First-principles data

trigonal Ge2Sb2Te5 by HSE06+D3 -> mean atomic volume 28.1 A^3/atom
Ba3AgCr4(PO4)8 [P1] by r2SCAN+U -> mean atomic volume 13.1 A^3/atom
Bi8Br4S16Sb3W [P-1, triclinic] by r2SCAN+rVV10 -> mean atomic volume 24.2 A^3/atom
Y2Ni [C2/m] by r2SCAN -> mean atomic volume 24.5 A^3/atom